When AlCr7O12 (aluminum chromium oxide) (No. 143) is calculated with r²SCAN+U, the volume is 9.6 Å³/atom.
When Ti2CrAl5 (P4/mmm) is calculated with GGA-PBEsol, the volume is 14.7 Å³/atom.
We ran r²SCAN+rVV10 on ZnSi2O5 (No. 14) and found that its volume is 12.2 Å³/atom.
When GaSi3N5 (No. 8) is calculated with r²SCAN, the volume is 10.4 Å³/atom.
We ran r²SCAN+rVV10 on Ni4Co3V9B18N18Cl32 (P3m1) and found that its volume is 16.4 Å³/atom.
We ran r²SCAN+rVV10 on BiIrO3 (bismuth iridium oxide) (No. 62) and found that its volume is 12.2 Å³/atom.
When VTlH (Pmmn) is calculated with r²SCAN, the volume is 15.3 Å³/atom.
When MgV2Se4 (C2/m) is calculated with r²SCAN+rVV10, the volume is 20.2 Å³/atom.
We ran r²SCAN+U+rVV10 on MnRhO2(SeO3) (No. 2) and found that its volume is 13.1 Å³/atom.
When L21 Au2MnIn is calculated with GGA-PBEsol, the volume is 17.3 Å³/atom.
When Li2Bi4Se7 (lithium bismuth selenide) (No. 166) is calculated with r²SCAN+rVV10, the volume is 26.4 Å³/atom.
When Sr5CoP4 (strontium cobalt phosphide) (No. 65) is calculated with r²SCAN, the volume is 30.5 Å³/atom.
We ran r²SCAN+U on Li2NiMn2AlO8 (P21) and found that its volume is 9.4 Å³/atom.
When intermetallic Y2MgCo5Ni4 (No. 160) is calculated with r²SCAN, the volume is 13.9 Å³/atom.
We ran r²SCAN+rVV10 on TiCoZnSb2 (titanium cobalt zinc antimonide) (No. 11) and found that its volume is 21.2 Å³/atom.
When Fe3GaRh2O9 (iron gallium rhodium oxide) (No. 167) is calculated with r²SCAN+U, the volume is 10.7 Å³/atom.
When MnAuSi2 (Amm2) is calculated with r²SCAN, the volume is 15.1 Å³/atom.
When intermetallic ScNb2Pd (No. 123) is calculated with r²SCAN, the volume is 18.3 Å³/atom.
We ran r²SCAN+rVV10 on Ca2SnS4 (calcium tin sulfide) (No. 122) (without spin polarization) and found that its volume is 26.6 Å³/atom.
We ran r²SCAN on intermetallic CrAuAl2 (No. 65) and found that its volume is 16.7 Å³/atom.
When Y2MnBBi (Cmce) is calculated with r²SCAN+rVV10, the volume is 21.2 Å³/atom.
We ran r²SCAN on Ce2Mn3CoB12 (Pmm2) and found that its volume is 9.1 Å³/atom.
When Sc4MnCo6Si (P-3m1) is calculated with r²SCAN+rVV10, the volume is 13.4 Å³/atom.
When SrW5Si3 (P4mm) is calculated with r²SCAN, the volume is 17.5 Å³/atom.